formula & system & functional & remark & height between the outermost atoms [Å] & spacing of the two layers' centres [Å] \\
\hline
Te2Se & sheet, two monolayers in the same orientation, tellurium above tellurium & HSE06+D3 & doubtful: a label or description may not fit the structure that was computed & 9.819 & 6.405 \\